Simulation summary

Within transition-state theory on rev-vdW-DF2//r²SCAN+rVV10 (no better than guessing on published processes), the initial uptake of tetrakis(dimethylamido)hafnium after the inhibitor 3-hexyne (100 Pa; a layer with a one-molecule gap in each cell wherever it stays) on clean Pt(111) surface versus an a-HfO2 surface with 6.7 OH groups per nm² (precursor supplied at 10 Pa) (remark: this method missed its lab check on sticking probabilities; first steps on ideal surfaces, not a film's selectivity; one patch of a glass that a learned potential made; this approach missed its lab check on selectivity; uptake on Pt(111) is rough) is found to have a log10 of the Pt(111)/HfO2 uptake rate ratio at 150 °C of -5.3, a log10 of the Pt(111)/HfO2 uptake rate ratio at 250 °C of -6.2 and a log10 of the Pt(111)/HfO2 uptake rate ratio at 350 °C of -6.6.